Computed values

According to ωB97M-V//ωB97X-D3(BJ), gaseous SnMe3(NMe2) (name: (dimethylamido)trimethyltin) has a N(2p) character of the hole left by vertical ionisation of 70 %, a H(1s) character of the hole left by vertical ionisation of 17 %, a C(2p) character of the hole left by vertical ionisation of 8 % and an RMS radius of the orbital vacated by vertical ionization of 1.6 Å. According to ωB97M-V//ωB97X-D3(BJ), gaseous GaCl2(Me-amd) (name: dichloro(N,N'-dimethylacetamidinato)gallium) has a N(2p) character of the hole left by vertical ionisation of 86 %, a H(1s) character of the hole left by vertical ionisation of 10 % and an RMS radius of the orbital vacated by vertical ionization of 1.8 Å.